First-principles data

DFT (r2SCAN) gives BeZnTe2 [Pm] a hole mass (harmonic mean over directions) of 0.339 m_e.